Crystal  Method  Total energy change from the initial state [eV]
GaN: GaN with 1 C, 1 Ga and 1 O added, and 2 N removed, in charge state +1, structure b491dc  Ours   (PBEsol)  2.49
Si: the Si(001) surface with 1 C, 2 Ge and 1 H added, structure 880b75  Ours   (PBEsol)  -1.92
Ru: the Ru(0001) surface with 4 Cl added, structure 53eeb2  r2SCAN  -2.97
SiO2: α-quartz with 1 O and 1 P added, and 1 Si removed, in charge state +1, structure 507d50  Ours   (PBEsol)  -0.10
SiC: 4H-SiC with 2 N and 1 Si added, structure 20e8f4  r2SCAN  -4.82
HfO2: polar orthorhombic HfO2 with 1 C, 1 Ti and 1 H added, and 1 Hf removed, in charge state +1, structure de325a  Ours   (PBEsol)  0.50
Cu(111) surface with 3 added O and 3 added H (configuration 380997)  Ours   (PBEsol)  -0.03
Ge: the Ge(001) surface with 1 O, 2 P and 2 H added, structure dd66a4  Ours   (PBEsol)  -2.46
MoS2: monolayer MoS2 with 2 C and 1 O added, and 2 S removed, structure d3d83f  Ours   (PBEsol)  1.06
C: diamond with 1 Si added and 2 C removed, structure 92341e  Ours   (PBEsol)  -5.17
In2O3: In2O3 with 1 F and 2 H added, structure 3045c4  Ours   (PBEsol)  -0.22
Al2O3: α-Al2O3 with 1 N added and 3 O removed, in charge state +1, structure ee518d  r2SCAN  -0.52